Task: estimate the r2SCAN meta-GGA result for orthorhombic Zn$_2$BaAs$_2$.
Answer: heat of formation -0.84 eV per atom

Experiment gives ThSi2 (I41/amd) a formation enthalpy of -42 kcal/mol (Cc (tetragonal, α), 298 K).
Q: What does r2SCAN meta-GGA give for tetragonal thorium disilicide [#141]?
A: The heat of formation is -0.61 eV per atom.